Computed values

We ran HSE12s on MgLaCu2 (Fm-3m) and found that its lowest zone-center optical phonon frequency (negative if imaginary) is 61.40 cm-1. We ran r2SCANh on Ca4Sn2SeS7 (Pm) and found that its theoretical band gap is 1.57 eV.